With transition-state theory on rev-vdW-DF2//r2SCAN+rVV10, we obtain for the reaction O-H* + HfCl4 → O-HfCl3* + HCl on alpha-cristobalite SiO2(101) with 4.9 surface hydroxyls per nm² present as single silanols (surface cell area 1.63 nm², p = 10 Pa) (remark: this method missed its lab check on sticking probabilities; a higher saddle may lie on the way) a log10 of the net rate per site in s⁻¹ at 150 °C, for this reaction in the absence of competing ones of 4.2, a log10 of the net rate per site in s⁻¹ at 250 °C, for this reaction in the absence of competing ones of 4.1, a log10 of the net rate per site in s⁻¹ at 350 °C, for this reaction in the absence of competing ones of 3.8 and a log10 of the net rate per site in s⁻¹ at 450 °C, for this reaction in the absence of competing ones of 3.4.

With r2SCAN meta-GGA, we obtain for an interstitial O atom in Ta2N [P-31m] (P_O2 = 1 bar, solid solution only, compounds not considered) (remark: not checked against measurements; beyond the dilute limit, so only a formal value) a log10 of the oxygen solubility (atoms per host atom) at 100 °C of 18.6, a log10 of the oxygen solubility (atoms per host atom) at 400 °C of 8.1 and a log10 of the oxygen solubility (atoms per host atom) at 800 °C of 3.2.

Calculations on HfO2 (polar orthorhombic Pca2₁) doped with Ca on 3.12% of the cation sublattice and charge-balanced by vacancies on 1.56% of O sites (+2% biaxial strain relative to the polar phase's (001) plane, lowest-energy orientation for this phase, one Hf31CaO63 SQS cell) with r2SCAN meta-GGA (remark: not checked against measurements) yield a minimum pseudocubic lattice parameter of 4.983 angstrom, a b_pc (a_pc ≤ b_pc ≤ c_pc) of 5.134 angstrom and a maximum pseudocubic lattice parameter of 5.356 angstrom.

Calculations on a Si dangling bond (backed by three O) near the interface of SiO2 on the polar faces of 4H-SiC (4.6 Å into the amorphous SiO2 from interface 1, the Si face, (0001), of 4H-SiC against SiO2, total charge 0, reaction: Si• + HCl → Si-Cl + H) with HISS (remark: one path at one site in one model; not checked against measurements) yield an initial-state energy relative to the isolated neutral dangling bond and gas-phase HCl of 0.16 eV, a formation energy of the final state from the neutral dangling bond and gas-phase HCl of -0.14 eV and a reaction energy from isolated reactants to isolated products of -0.21 eV.

With scalar-relativistic PBE0, we obtain for the isolated neutral Sc–Pd diatomic system (lowest state found, E(AB) − E(A) − E(B)) (remark: not checked against measurements) an interatomic potential energy U(r) at r = 1.2 Å of 41.95 eV, an interatomic potential energy U(r) at r = 1.3 Å of 25.03 eV, an interatomic potential energy U(r) at r = 1.4 Å of 14.22 eV, an interatomic potential energy U(r) at r = 1.5 Å of 7.436 eV, an interatomic potential energy U(r) at r = 1.6 Å of 3.258 eV and an interatomic potential energy U(r) at r = 1.8 Å of -0.775 eV.

With r2SCAN meta-GGA, we obtain for interstitial Cl in IrAl [Pm-3m] (most stable site, Cl next to 2 Al and 2 Ir, Cl taken from Cl2 gas) (remark: not checked against measurements; the real crystal is probably full of vacancies, unlike this ideal one; the small cell strains the interstitial, raising its energy) a heat of solution without zero-point correction of 8.53 eV and a ZPE-corrected solution energy of 8.60 eV.

Calculations on C on the Si site adjacent to a Si vacancy in 4H-SiC (4H polytype, charge -3, spin 1/2, on the hexagonal site of Si and the quasi-cubic site of Si, about Cs symmetry, nucleus: Si with 4 C at 1.86 to 1.92 Å, 1.88 Å from the atom with the most spin, mean of 2 alike) with PBEsol on HSE06 geometries (remark: the isotropic part lacks core polarization) yield a Si-29 contact hyperfine constant of 28.3 MHz and an axial component b of the ²⁹Si hyperfine tensor (A∥ = a + 2b) of 0.77 MHz.

Calculations on an antiparallel bilayer of HfS2 midway between AbC AcB and AbC BaC stacking (sites lettered from the bottom, anions in capitals, in an applied vertical field D/ε0, positive upward, atoms held fixed) with rev-vdW-DF2 (remark: not checked against measurements) yield a relative energy ΔE at 2 V/nm (reference: AbC AcB stacking) of 12.27 meV per unit cell.

With ωB97M-V//ωB97X-D3(BJ), we obtain for gaseous WF4(NHMe2) (name: (dimethylamine)tetrafluorotungsten) (remark: not checked against measurements) an adiabatic IE of 7.23 eV.

Calculations on interstitial H at the (111) extrinsic stacking fault in GaAs [F-43m] (charge q = +1, vs. its ground-state bulk site on the polar fault's lower-energy side) with PBEsol on rescaled r2SCAN geometries (VASP) (remark: not checked against measurements; uncertain by about 0.005 eV from the potential step across the fault) yield a relative defect energy ΔE at a site neighbouring 1 As, 1.6 Å from the fault mid-plane on the cation-face side of -0.018 eV and a relative defect energy ΔE at a site neighbouring 1 As, 3.4 Å from the fault mid-plane on the cation-face side of -0.058 eV.

With PBEsol ΔSCF on r2SCAN+rVV10 geometries, we obtain for a C atom (bonded to H and 2 C; one of 5 alike) of intact adsorbed aniline on bare Ge(100), with buckled dimers (p(2×2)) (coverage 0.78 per nm²) (remark: not checked against measurements; less sure, as electrons probably drifted into a level that the hole pulls down) a core-level C 1s binding-energy shift (relative to C bonded to H and 2 C in gaseous aniline, 1.39 and 1.39 Å from its heavy neighbours) of -0.23 eV.

Calculations on the gas-phase reaction SiH3N(C(CH3)(NCH(CH3)2))(CH(CH3)2) → SiH3N(C(CH3)(NCH(CH3)2))(CHCH3) + CH3 with optB88-vdW//PBE0-D3(BJ) (remark: not checked against measurements) yield an enthalpy of reaction at 298 K of 289.5 kJ/mol.